First-principles data

## monoclinic Ga2InTe3 in #12
LDA results
bulk modulus: 26 GPa